Calculated properties

Calculations on fcc Cu(100) on an orthorhombic YGe<sub>3</sub>(010) substrate with r2SCAN+rVV10 yield an interface separation energy of 2.60 J/m2, a minimum distance across the interface d<sub>min</sub> of 2.39 angstrom and a work function difference (Cu minus YGe<sub>3</sub>) of -0.299 eV.

Calculations on InZr<sub>2</sub>SbTe<sub>2</sub> (space group P-4m2) with r²SCAN yield a G of 55 GPa and a Young modulus of 137 GPa.

With r2SCAN+rVV10, we obtain for tetragonal MgF<sub>2</sub>(110) on an orthorhombic Ca<sub>3</sub>SiO(001) substrate an interface separation energy of 0.869 J/m2, a minimum distance across the interface d<sub>min</sub> of 2.33 angstrom and an interfacial dipole shift of 0.991 eV.

With r2SCAN+rVV10, we obtain for LiF(001) covered by Ir(001) (remark: this method failed a lab check: a work of adhesion's change between two substrates) a work of interfacial separation per unit area of 0.440 J/m2, an interfacial work of adhesion (bounded above by 2γ of the metal) of 0.442 J/m2 and a Young's contact angle of 151 °.

Calculations on face-centered cubic Al(110) on an orthorhombic LaFeO<sub>3</sub>(100) substrate with r2SCAN+rVV10 yield a minimum distance across the interface d<sub>min</sub> of 1.74 angstrom and an interfacial dipole shift of -0.0186 eV.

Calculations on an In<sub>0.375</sub>Ga<sub>0.625</sub>As/Al<sub>0.1875</sub>Ga<sub>0.8125</sub>As<sub>0.625</sub>P<sub>0.375</sub> heterostructure grown on In<sub>0.125</sub>Ga<sub>0.875</sub>As(001) with HSE06 with spin–orbit coupling yield a CBO (Al<sub>0.1875</sub>Ga<sub>0.8125</sub>As<sub>0.625</sub>P<sub>0.375</sub> − In<sub>0.375</sub>Ga<sub>0.625</sub>As) of 0.614 eV, a VBO (In<sub>0.375</sub>Ga<sub>0.625</sub>As − Al<sub>0.1875</sub>Ga<sub>0.8125</sub>As<sub>0.625</sub>P<sub>0.375</sub>) of 0.268 eV, a theoretical band gap E<sub>g</sub> of In<sub>0.375</sub>Ga<sub>0.625</sub>As of 0.792 eV and a theoretical band gap E<sub>g</sub> of Al<sub>0.1875</sub>Ga<sub>0.8125</sub>As<sub>0.625</sub>P<sub>0.375</sub> of 1.67 eV.

Calculations on P6/mmm TiB2(10-12) on P-4m2 InGaSb2(112) [zincblende (110)] with r2SCAN+rVV10 with HSE06 band edges (remark: this method failed a lab check: a barrier's change between two metals on one substrate) yield a φ<sub>Bn</sub> of 0.0921 eV and a φ<sub>Bp</sub> of 0.0204 eV.

Calculations on hexagonal NiAs(10-10) on a fcc Cu(110) substrate, coincidence cell 2 with r2SCAN+rVV10 yield an interface separation energy of 2.44 J/m2, a minimum distance across the interface d<sub>min</sub> of 2.33 angstrom and a work function difference (NiAs minus Cu) of 0.557 eV.